V4Fe3W intermetallic (Im-3m); SCAN (remark: doubtful); total magnetic moment per atom 0.25 μB per atom
ordered Mg0.25Zn0.75O (Cmmm); r2SCAN; a 6.019 Å; b-axis lattice constant 8.513 Å; unit cell dimension c 3.015 Å; theoretical density 6.113 g/cm3; average nearest-neighbor distance ⟨dNN⟩ 2.119 Å; d_min(O–first shell) 2.108 Å